Calculated properties

a-SiO2 with CH3 bonded to surface Si at 4.1 groups/nm², C atom (in C11H20O2; bonded to H and 2 C) of reacted 2,2,6,6-tetramethyl-3,5-heptanedione (enol) (turned into C12H23O2 (with CH3 from the slab, on Si)), surface coverage 0.34 nm⁻²; r2SCAN+rVV10 (remark: one small patch, and a learned potential made the glass; other products may be lower); bond length C-H 1.08 Å; shortest bond length C-C 1.34 Å; longest bond length C-C 1.51 Å; height above the adsorbate-free surface's top heavy atom 0.5 Å